First-principles data

| Compound | Space group | Method | Mean energy of the longitudinal polar phonons [meV] |
|---|---|---|---|
| MgTiRhGa | No. 216 | r2SCAN | 29 |
| Tl3AsSe3 | R3m | r2SCAN+rVV10 and r2SCAN | 13 |
| Ba2YAg5S6 | No. 12 | r2SCAN | 28 |
| Li4Sr3Ge2N6 | C2/m | r2SCAN | 48 |
| half-Heusler HfCoBi | F-43m | r2SCAN | 33 |
| Ba2BiScO6 | No. 225 | r2SCAN | 59 |
| Ruddlesden-Popper Ba4Zr3S10 | No. 139 | r2SCAN+rVV10 and r2SCAN | 35 |
| orthorhombic ZnAs | - | r2SCAN | 21 |
| BPS4 | I222 | r2SCAN+rVV10 and r2SCAN | 70 |
| Ba2SrIn2As4 | C2/m | r2SCAN+rVV10 and r2SCAN | 20 |
| Y3CuSnS7 | No. 173 | r2SCAN | 35 |
| Li2Ga2GeS6 | No. 43 | r2SCAN | 38 |
| BaSr2CaSb2O | No. 107 | r2SCAN+rVV10 and r2SCAN | 25 |
| Ba2CaWO6 | No. 87 | r2SCAN | 60 |
| Zn7P10 | No. 43 | r2SCAN | 20 |
| NaMgSb | No. 129 | r2SCAN+rVV10 and r2SCAN | 22 |